1. Y3ScO6 (No. 146): r²SCAN lattice constant a 5.677 Å, cell parameter along the c axis 14.81 Å